First-principles data

1. CH2OH adsorbed on Ru(0001) precovered with 5.9 CO per nm², 1.02 nm² cell: rev-vdW-DF2 minimum adsorbate–surface C–Ru distance 2.17 Å, minimum adsorbate–surface H–Ru distance 1.94 Å, minimum adsorbate–surface O–Ru distance 2.27 Å, length of the longest C-H bond within the adsorbed species 1.16 Å, C–O bond length in the adsorbate 1.45 Å, O–H bond length in the adsorbate 0.99 Å